Calculated properties

Within DFT-r2SCAN, GdZnGa in P63/mmc is found to have a formation energy per atom of -0.61 eV per atom.